Crystal, Space group, System, Functional, Remark, Defect formation enthalpy ΔHf [eV]
ordered In₀.₆Ga₀.₄P, Imm2, "neutral Cu at an interstitial site, 30-atom cell, chemical potentials of the pure elements", r2SCAN, -, 2.15
LuRhSn intermetallic, P31m, "neutral Lu on the Rh site (next to 6 Lu and 3 Sn), 27-atom cell, chemical potentials of the pure elements", HSE06, doubtful: it includes the strain energy of another functional's geometry, 3.07
Hf₂Ni₃CuAl₂ intermetallic, P3m1, "neutral vacancy on the Al sublattice (next to 6 Ni), 32-atom cell, chemical potentials of the pure elements", r2SCAN, -, 3.56
scandium copper oxide (Sc₆Cu₂O), P2₁/c, "neutral vacancy on the Sc sublattice (site 2 of 3), 36-atom cell, chemical potentials of the pure elements", MACE-MPA-0 (machine-learned potential), doubtful, 1.93
Ga₃AlAs₂Sb₂, Cmm2, "neutral Al on the As site, 32-atom cell, chemical potentials of the pure elements", HSE06, doubtful: it includes the strain energy of another functional's geometry, 2.77
RuCuCo2Al4, I4/mmm, "neutral Ru vacancy, 32-atom cell, from the pure elements", LDA, doubtful: it includes the strain energy of another functional's geometry, 1.43
ZrCuAl intermetallic, P6̄m2, "neutral Cu on the Al site, 36-atom cell, chemical potentials of the pure elements", SOGGA, doubtful: it includes the strain energy of another functional's geometry, 1.34
Pb₇S₃Se₄, Cm, "neutral Se on the S site (site 2 of 3), 42-atom cell, chemical potentials of the pure elements", LDA, doubtful: it includes the strain energy of another functional's geometry, 0.06